Calculated properties

When the decomposition of surface-bound N2O to surface-bound NO and N on Ru(0001) with 4.9 coadsorbed C2H5 per nm² (periodic surface cell of 1.02 square nanometres) is calculated with harmonic transition-state theory on optB88-vdW//rev-vdW-DF2 (remark: the same calculation in rev-vdW-DF2 missed its lab check on clean surfaces' barriers; the layer has a lower arrangement that the search missed; the layer rearranges into a higher form than its reference, and a lower one may exist; the search may have missed a lower arrangement of the layer; any barrier to entering the layer is left out), the log10 of the probability of reaction per impinging gas molecule at 300 °C, provided the layer does not block it is 0.0.